CuAu-I Ga0.5Al0.5As, temperature: 300; Boltzmann equation in the hybrid HSE06; HSE06-BTE ⟨κl⟩ at 300 K 43.04 W/m·K; smallest principal value of the HSE06 BTE lattice thermal conductivity tensor at 300 K 39.26 W/m·K; lattice thermal conductivity anisotropy ratio κ_max/κ_min at 300 K (BTE, HSE06) 1.14; mean frequency-normalised phonon linewidth at 300 K from HSE06 Boltzmann transport 0.33 %; off-diagonal share of the lattice thermal conductivity at 300 K in an HSE06 BTE calculation 0.07 % [experimental value: Ga0.5Al0.5As (alloy, F-43m): thermal conductivity = 11 W/(m K) (alloy)]
brookite TiO2; HSE06+D3; formation enthalpy -3.19 eV/atom [experimental value: formation enthalpy = -941.8 kJ/mol (brookite, 298 K)]
CaBeSi in P6_3/mmc; r²SCAN; resistivity ρ at 300 K 67.6 μΩ·cm
Mn3VS4 in Pm-3m, temperature: 300, grain: 20; r2SCAN+rVV10; r2SCAN BTE 4ph share of heat-carrying phonon scattering at T = 300 K 18.9 %; thermal-conductivity-weighted median phonon mean free path at 300 K from r2SCAN BTE calculations 148.4 nm